Relaxed structures from a DFT study of a Si vacancy near the interface of SiO2 on Si(111)

They can include metastable forms and reference structures, such as a clean host or a free molecule. Learned potentials proposed many of the starting structures, and made any amorphous part.

A periodic cell (H12O170Si363, charge -2), relaxed in HSE06:
545
Lattice="11.5491 13.3358 0 -11.5491 13.3358 0 -0.2515 0.7446 30.4363" pbc="T T T"
Si -2.013 3.478 0.591
Si 7.782 13.122 0.576
Si 11.323 13.219 0.613
Si -1.999 17.035 0.579
Si 0.005 6.847 0.746
Si -1.968 10.244 0.696
Si -5.931 10.323 0.713
Si 1.824 10.257 0.747
Si 5.569 10.303 0.736
Si 9.609 11.308 0.72
Si -3.929 13.567 0.674
Si -0.101 13.636 0.712
Si 3.79 20.219 0.745
Si 1.872 3.319 0.783
Si 3.717 6.88 0.752
Si -7.768 13.729 0.793
Si 3.796 13.73 0.81
Si 1.948 16.849 0.769
Si -0.029 20.46 0.8
Si 1.901 23.577 0.778
Si -3.925 6.798 0.862
Si 5.764 16.773 0.855
Si -5.86 16.998 0.857
Si -3.91 20.405 0.908
Si -0.162 2.216 1.422
Si -3.953 9.131 1.36
Si 7.707 9.444 1.361
Si 1.856 12.515 1.442
Si 7.725 15.511 1.394
Si -3.889 15.839 1.409
Si 1.857 5.627 1.484
Si -1.944 5.702 1.481
Si -7.753 9.104 1.541
Si -0.074 9.099 1.502
Si 3.713 9.109 1.524
Si -9.668 12.486 1.454
Si -5.864 12.527 1.507
Si -1.999 12.473 1.479
Si 5.686 12.493 1.515
Si -0.092 15.873 1.451
Si 1.844 19.147 1.486
Si -1.951 19.239 1.497
Si -0.193 22.782 1.477
Si 5.692 19.037 1.567
Si -5.85 19.234 1.596
Si -7.715 15.846 1.754
Si 3.811 15.847 1.77
Si 9.553 12.379 3.521
Si 7.599 9.197 3.739
Si -0.114 2.4 3.798
Si 1.852 5.736 3.846
Si -1.967 5.756 3.835
Si -3.931 9.135 3.76
Si -0.079 9.117 3.85
Si -9.715 12.457 3.821
Si -2.001 12.473 3.834
Si 1.853 12.485 3.816
Si 7.685 15.712 3.776
Si -3.901 15.816 3.796
Si -0.077 15.835 3.827
Si 1.874 19.119 3.848
Si -1.969 19.167 3.846
Si -0.07 22.518 3.812
Si -7.762 9.124 3.88
Si 3.762 9.127 3.868
Si -5.861 12.487 3.861
Si 5.715 12.459 3.865
Si 5.699 19.108 3.9
Si -5.872 19.168 3.922
Si -7.765 15.804 4.043
Si 3.8 15.805 4.056
Si -3.9 4.622 4.574
Si -0.069 4.622 4.62
Si -5.828 8.017 4.626
Si -2.016 8.003 4.589
Si 1.844 7.983 4.609
Si 5.722 8.068 4.633
Si -3.928 11.349 4.597
Si -7.788 11.363 4.633
Si -0.07 11.357 4.603
Si 3.771 11.365 4.627
Si 7.69 11.385 4.592
Si 9.561 14.532 4.564
Si -9.727 14.663 4.648
Si -1.991 14.702 4.61
Si -3.907 18.045 4.599
Si -0.064 18.043 4.641
Si -2.017 21.415 4.571
Si 1.833 21.36 4.599
Si -0.132 24.73 4.598
Si 3.777 4.705 4.717
Si -5.802 14.696 4.668
Si 1.825 14.69 4.657
Si 5.752 14.666 4.666
Si 3.776 18.042 4.72
Si -3.906 4.667 6.938
Si 7.633 11.356 6.949
Si 9.554 14.652 6.932
Si -2.006 21.382 6.945
Si -0.079 24.702 6.95
Si -0.071 4.663 6.973
Si 3.776 4.7 7.044
Si -5.831 8.024 6.982
Si -2.007 8.013 6.96
Si 1.846 8.002 6.962
Si 5.706 8.048 6.985
Si -3.919 11.346 6.96
Si -7.776 11.357 6.99
Si -0.077 11.356 6.962
Si 3.767 11.358 6.987
Si -9.719 14.673 7.005
Si -5.822 14.687 7.011
Si -1.997 14.697 6.971
Si 1.832 14.684 7.012
Si 5.73 14.675 7.009
Si -3.912 18.041 6.956
Si -0.065 18.037 6.989
Si 3.781 18.038 7.045
Si 1.852 21.358 6.953
Si -1.997 3.544 7.728
Si -0.076 6.897 7.744
Si 1.837 10.229 7.743
Si -1.996 16.925 7.746
Si -0.078 20.269 7.746
Si 1.833 23.578 7.741
Si -0.093 0.226 7.788
Si 1.849 3.566 7.779
Si -3.92 6.891 7.758
Si 3.783 6.93 7.773
Si -5.843 10.249 7.764
Si -1.995 10.239 7.754
Si 5.71 10.267 7.767
Si -7.769 13.583 7.776
Si -3.905 13.564 7.765
Si -0.093 13.568 7.78
Si 3.779 13.582 7.777
Si 7.647 13.557 7.774
Si -5.823 16.922 7.756
Si 1.847 16.915 7.781
Si 5.725 16.909 7.754
Si -3.92 20.265 7.76
Si 3.778 20.268 7.768
Si -1.994 23.595 7.761
Si -1.998 3.578 10.082
Si 1.85 3.579 10.126
Si -3.923 6.911 10.125
Si -0.066 6.913 10.105
Si 3.779 6.92 10.117
Si -1.994 10.249 10.121
Si 1.827 10.227 10.097
Si -5.842 10.254 10.122
Si 5.702 10.261 10.123
Si -7.771 13.588 10.141
Si -3.916 13.566 10.115
Si -0.098 13.569 10.137
Si 3.776 13.587 10.143
Si 7.631 13.566 10.12
Si 11.453 13.57 10.141
Si -5.818 16.922 10.099
Si -1.997 16.929 10.094
Si 1.851 16.919 10.126
Si 5.733 16.917 10.098
Si -3.924 20.263 10.125
Si -0.063 20.265 10.106
Si 3.783 20.257 10.113
Si -1.993 23.593 10.124
Si 1.831 23.568 10.094
Si -0.089 2.47 10.882
Si -1.985 5.805 10.877
Si 1.862 5.803 10.905
Si -7.782 9.145 10.871
Si -3.913 9.144 10.907
Si -0.088 9.122 10.935
Si 3.767 9.146 10.873
Si -9.709 12.447 10.877
Si 1.838 12.445 10.876
Si -5.84 12.472 10.923
Si 5.707 12.475 10.931
Si -7.746 15.838 10.881
Si -3.901 15.791 10.879
Si -0.089 15.808 10.878
Si 3.802 15.838 10.88
Si 7.649 15.788 10.884
Si -5.853 19.134 10.901
Si 1.862 19.144 10.901
Si 5.694 19.128 10.903
Si -1.985 19.157 10.878
Si -3.914 22.493 10.911
Si -0.086 22.47 10.939
Si -2.02 12.463 10.953
Si 9.53 12.467 10.96
Si -0.085 2.479 13.222
Si -1.971 5.823 13.227
Si 3.757 9.145 13.21
Si -9.719 12.435 13.22
Si 1.828 12.434 13.22
Si -3.888 15.79 13.227
Si -0.084 15.813 13.22
Si 7.662 15.79 13.231
Si -7.731 15.869 13.227
Si 3.816 15.87 13.226
Si -1.969 19.162 13.225
Si 3.761 22.481 13.208
Si 1.872 5.808 13.265
Si -0.104 9.121 13.315
Si -3.911 9.156 13.269
Si -5.846 12.481 13.288
Si -2.046 12.477 13.326
Si 5.702 12.481 13.295
Si 9.503 12.479 13.331
Si -5.861 19.124 13.26
Si 1.874 19.144 13.261
Si 5.688 19.122 13.262
Si -3.912 22.497 13.271
Si -0.101 22.461 13.316
Si -9.663 14.699 13.829
Si 1.886 14.699 13.829
Si -5.855 8.035 13.938
Si 5.693 8.038 13.937
Si -3.886 18.024 13.93
Si 7.662 18.023 13.936
Si -0.058 4.695 14.018
Si 1.863 8.026 14.047
Si -7.78 11.35 14.015
Si 3.765 11.35 14.019
Si -5.831 14.732 14.021
Si 5.717 14.734 14.02
Si -0.056 18.032 14.013
Si 1.866 21.362 14.042
Si -2.039 8.005 14.134
Si -0.12 11.362 14.061
Si -1.977 14.715 14.108
Si 9.573 14.716 14.114
Si -2.038 21.343 14.127
Si -0.118 24.701 14.063
Si -3.962 11.348 14.171
Si 7.587 11.35 14.18
Si -7.78 18.058 14.169
Si 3.767 18.058 14.171
Si -9.622 14.681 16.11
Si 1.927 14.68 16.11
Si -3.861 17.994 16.245
Si -5.86 8.039 16.253
Si 5.688 8.039 16.252
Si 7.687 17.994 16.252
Si -0.028 4.71 16.364
Si 1.872 8.034 16.401
Si -7.813 11.34 16.359
Si 3.731 11.34 16.364
Si -0.179 11.363 16.419
Si -5.834 14.749 16.367
Si 5.713 14.75 16.364
Si -0.023 18.044 16.36
Si 1.877 21.367 16.394
Si -0.176 24.699 16.421
Si -2.079 7.953 16.537
Si -1.946 14.741 16.501
Si 9.604 14.742 16.506
Si -2.076 21.284 16.523
Si -4.013 11.335 16.588
Si 7.54 11.332 16.598
Si -7.781 18.072 16.611
Si 3.767 18.073 16.615
Si -7.752 13.581 17.018
Si 3.796 13.582 17.019
Si 1.816 3.454 17.133
Si 1.76 10.273 17.094
Si -11.475 13.625 17.058
Si 0.071 13.625 17.056
Si 1.817 16.787 17.138
Si -4.103 20.128 17.149
Si 1.766 23.605 17.081
Si -1.937 3.677 17.239
Si -4.106 6.791 17.159
Si -0.045 6.924 17.17
Si -3.938 13.642 17.172
Si 7.608 13.643 17.169
Si -5.755 16.984 17.155
Si -1.934 17.014 17.231
Si 5.791 16.983 17.159
Si -0.041 20.258 17.163
Si 3.849 7.053 17.296
Si -5.994 10.152 17.265
Si -2.072 10.183 17.304
Si 5.553 10.152 17.265
Si 3.852 20.391 17.3
Si -2.064 23.506 17.299
H -7.811 13.61 18.497
H 3.737 13.616 18.498
O -10.985 13.8 18.634
O 0.554 13.799 18.634
O 1.531 3.006 18.713
O -4.656 6.476 18.708
O 1.643 10.305 18.726
O 1.533 16.333 18.718
O -4.643 19.814 18.701
O 1.666 23.627 18.713
O -4.111 13.854 18.799
O 7.423 13.866 18.794
O -5.432 17.233 18.764
O 6.107 17.23 18.77
O -1.824 3.912 18.878
O 4.136 7.442 18.9
O -6.293 9.847 18.882
O 5.243 9.845 18.879
O -1.818 17.247 18.871
O 4.139 20.785 18.903
O -2.01 23.31 18.948
O -2.036 10.027 18.957
Si 0.164 6.819 19.5
Si -10.335 14.981 19.534
Si 1.208 14.973 19.537
Si 0.177 20.152 19.493
Si -4.994 18.525 19.648
Si 6.54 18.523 19.655
Si 4.543 8.723 19.846
H 1.207 5.841 19.884
Si -6.996 8.727 19.852
H 1.219 19.171 19.87
O -1.294 6.269 20.046
O -1.281 19.603 20.041
O 0.602 8.284 20.103
Si 1.616 9.558 20.148
O 7.985 11.698 20.111
O 0.621 21.612 20.1
Si 1.63 22.89 20.138
Si -2.039 4.824 20.211
O -3.598 11.718 20.192
Si -3.516 13.326 20.186
Si 8.033 13.305 20.162
Si -2.027 18.16 20.203
O -1.991 13.804 20.345
O 9.544 13.82 20.332
O 2.55 14.44 20.26
O -8.986 14.461 20.252
Si -2.659 10.42 20.393
O -3.619 18.256 20.447
Si -2.645 23.735 20.371
O -3.632 4.917 20.451
O 3.145 9.188 20.513
O 3.157 22.53 20.52
O 0.143 1.919 20.705
O 0.143 15.248 20.714
O -6.225 18.733 20.691
O 5.3 18.729 20.691
O -3.557 9.254 21.046
O -3.565 22.595 21.038
O -6.003 8.493 21.134
O 5.54 8.486 21.123
O 1.12 10.638 21.23
O 1.124 23.982 21.202
O -1.488 10.728 21.438
O 7.212 13.839 21.409
O -4.314 13.944 21.413
Si -0.889 14.236 21.435
Si 10.655 14.241 21.417
O -1.486 24.057 21.424
O -1.445 4.159 21.537
O 4.768 14.713 21.546
O -6.764 14.775 21.545
O -1.436 17.491 21.528
Si -8.362 14.836 21.685
Si 3.174 14.803 21.697
O -0.135 12.903 21.931
O -0.136 26.24 21.897
Si 6.717 9.157 22.041
Si -0.109 11.293 22.026
Si -0.104 24.632 22
Si -4.817 9.144 22.056
O -8.831 16.327 22.116
O 2.732 16.301 22.133
Si -6.338 18.864 22.301
Si 5.183 18.855 22.304
Si 6.032 14.212 22.403
Si -5.514 14.252 22.409
O 1.427 6.878 22.591
O -5.222 10.591 22.648
O 6.284 10.606 22.607
O 10.04 15.111 22.641
O 1.4 20.189 22.619
O -4.905 6.075 22.687
O -1.506 15.117 22.653
O -4.888 19.433 22.7
O 3.971 6.464 22.794
O -8.869 13.803 22.828
O 2.644 13.783 22.844
O 3.944 19.792 22.808
Si -1.121 3.343 22.877
Si -1.109 16.685 22.874
H 0.653 7.3 22.964
H 0.624 20.607 22.992
O 5.108 17.442 23.082
O -6.41 17.453 23.083
O 0.424 3.456 23.23
O -5.947 12.953 23.225
O 0.437 16.79 23.216
O 5.6 12.962 23.293
O -4.387 8.371 23.432
O 6.572 15.34 23.403
O -4.401 21.741 23.428
Si 1.987 3.413 23.506
O -5.011 15.328 23.486
Si 1.995 16.733 23.516
O 0.034 24.193 23.529
Si 2.569 6.372 23.624
O 0.012 10.848 23.558
Si 2.545 19.694 23.654
Si 6.037 11.547 23.894
Si -5.494 11.574 23.893
Si -4.496 6.869 24.016
Si -4.477 20.241 24.022
O -1.863 3.976 24.146
O 2.439 4.833 24.054
O -1.834 17.342 24.142
O 2.446 18.15 24.077
Si 5.97 16.612 24.164
Si -5.564 16.652 24.198
Si 2.269 14.046 24.406
Si -9.262 14.063 24.386
O -10.777 13.603 24.617
O 2.336 15.636 24.648
O -9.193 15.653 24.631
O -3.077 19.671 24.628
O -3.111 6.289 24.651
O 0.753 13.6 24.674
O -6.722 11.084 24.808
O 4.804 11.055 24.803
H 9.869 13.137 24.837
O -4.297 17.414 24.812
O 7.212 17.384 24.811
O 7.331 11.7 24.863
O -4.216 11.797 24.876
H -1.69 13.128 24.908
O 2.368 7.163 25.029
Si 0.714 10.596 24.979
O 2.291 10.897 24.967
O 5.814 19.973 25.049
Si 0.729 23.957 24.955
O 2.308 24.254 24.956
Si -2.909 4.722 25.096
Si -2.874 18.109 25.081
O -5.676 19.994 25.094
O 2.31 20.469 25.067
O 0.58 9.034 25.307
O -8.223 13.28 25.341
O 3.311 13.258 25.349
O 0.591 22.401 25.294
O 4.995 16.216 25.383
O -6.538 16.338 25.439
Si -7.993 11.697 25.594
Si 3.543 11.675 25.6
Si -0.429 26.438 25.589
Si -0.433 13.086 25.651
O 0.001 24.925 26.016
Si 1.461 7.947 26.113
O -0.001 11.565 26.054
Si 1.442 21.322 26.139
Si -4.01 12.013 26.475
Si 7.508 11.996 26.455
O -2.476 4.584 26.643
O -2.428 18.02 26.63
Si 5.73 19.637 26.637
O 7.422 13.581 26.742
Si -5.758 19.715 26.695
O -2.617 11.32 26.925
O -4.023 13.579 26.864
O 11.007 14.036 26.878
Si 5.08 16.624 26.948
O 0.33 7.137 26.963
O 8.919 11.397 26.958
O -0.56 14.002 26.959
Si -6.405 16.713 27.008
O 5.785 18.079 27.029
O 0.28 20.629 27.041
O -5.65 18.153 27.11
O -4.516 7.061 27.16
O 2.45 8.596 27.214
O -7.778 11.486 27.183
O 3.748 11.469 27.189
O 4.358 20.177 27.247
O -4.533 20.602 27.224
O 2.477 21.963 27.204
O 4.368 6.844 27.26
O -5.19 11.294 27.274
O 6.33 11.278 27.265
O 3.632 16.691 27.629
O -5.579 15.546 27.739
O 5.93 15.518 27.729
O -7.845 16.768 27.706
O -0.929 9.374 27.8
O -9.917 15.181 27.827
O 8.509 15.665 27.848
O -3.02 15.777 27.826
O -0.59 16.522 27.821
O -0.607 3.139 27.852
Si -2.134 3.648 27.933
Si 7.27 14.658 27.942
Si -2.099 17.086 27.918
Si 0.042 1.662 28.022
Si 3.746 8.097 28.048
O -6.659 9.258 28.021
Si -6.532 10.862 28.019
Si 4.997 10.861 28.038
Si -4.216 14.733 27.983
O 1.582 15.14 27.953
Si 3.766 21.444 28.033
O -0.928 22.925 27.987
O -2.09 7.052 28.082
Si -0.653 7.786 28.086
O 4.855 9.256 28.054
Si -2.242 10.28 28.107
Si -0.013 15.027 28.067
O -2.117 20.591 28.128
Si -0.676 21.319 28.169
Si -3.58 7.637 28.304
O -3.482 9.246 28.258
Si -2.242 23.859 28.276
Si -3.599 21.183 28.385
O -3.464 22.791 28.464
Si -8.837 15.993 28.712
Si 2.698 16.001 28.741
O -2.303 17.818 29.348
O -0.289 0.993 29.436
O -2.355 4.372 29.364
O 7.214 13.95 29.374
O -0.013 7.606 29.545
O 3.37 7.658 29.54
O -2.075 11.094 29.484
O -6.468 11.353 29.541
O -4.219 14.112 29.467
O -0.454 14.44 29.502
O 3.416 21.018 29.534
O -2.1 24.847 29.531
O 1.95 3.775 29.615
O 5.042 11.356 29.555
O -8.045 14.902 29.621
O 3.516 14.934 29.648
O 1.992 17.18 29.617
O -0.015 21.068 29.608
O -4.265 7.223 29.683
H 1.58 10.96 29.691
O -4.286 20.712 29.748
H 1.685 24.29 29.72
H 5.317 17.57 29.815
H -6.26 17.746 29.813
